Calculated properties

crystal, case, method, depth of the deepest F level [eV], acceptor energy level EA measured from the top of the valence band [eV]
H-type lanthanum disilicate, oxygen-site fluorine (F_O), "r2SCAN, against HSE06's band edges", 1.89, 4.95